DFT results

Formula, System, Method, Remark, N-Si bond length (min) [Å], Maximum N–Si bond length [Å], Interatomic distance of the N-Si bond (substrate to adsorbate) [Å]
bare β-Si3N4 (0001) surface, "surface N atom (bonded to 2 Si, and to Si of the adsorbate; 0.3 Å below the adsorbate-free surface's top heavy atom) beside the adsorbed product of the step SiCl3* → SiCl2* + Cl* (earlier: Si2Cl6 dissociates at its bond to SiCl3; SiCl3 = trichlorosilyl), coverage = 0.67/nm2", r2SCAN+rVV10, "the surface is metastable, as it has a lower form; the product may have lower forms", 1.70, 1.76, 1.84